First-principles data

amorphous indium zinc oxide with an atomic In:Zn ratio of 1:5, Zn atom (neighbours O at 1.95, 1.98 and 1.99 Å; H at 1.61 Å; nearest metal Zn at 2.82 Å; 1.61 Å from the defect) at interstitial H (charge -1; as H on metal; nearest metals Zn at 1.6 Å, Zn at 1.7 Å, Zn at 2.4 Å, Zn at 2.5 Å and In at 3.1 Å) by HSE06 ΔSCF on r2SCAN geometries (remark: not checked against measurements; a learned potential made the glass; usually not the lowest form at this charge; without the cell's charged background, about 0.2 eV higher per unit of positive charge) => zinc 2p core-level binding energy minus its mean value in the film without defects -0.08 eV
OH-bearing amorphous HfO₂ with 6.7 OH per nm², recoil ejection of Hf(OH) from the surface, center-of-mass impulse on Hf(OH) along the outward normal, with its Hf atom 3.64 Å below the highest atom and 5 Hf-O bonds to the substrate, cell area 1.19 nm², T = 0 K by r2SCAN molecular dynamics (remark: not checked against measurements; it probably comes clear as an ion, and the cost of making it neutral is counted; may be off, as the trajectory didn't conserve energy well; a learned potential made the glass) => est. post-escape outward K.E. of HfO(OH)₃ (recoil energy 21.96 eV) 1.30 eV
Al(CH3CH(CH2)CH3)(EtCp) adsorbed on Al-terminated Ni2Al3(10-11) by r2SCAN+rVV10//rev-vdW-DF2 (remark: the same calculation in rev-vdW-DF2 missed its lab check; an adsorbate's ring lies on the surface, and has nearly left its metal) => E_form (ref. Al(s), CH₄(g), H₂(g)) 9.15 eV
Ir in Fm-3m, cubic, randomly distributed Mg_Ir substitutional defects, 2.9 for every 100 atomic sites of the perfect crystal by LDA on PBEsol geometries => density of states at the Fermi level 0.88 states/(eV atom)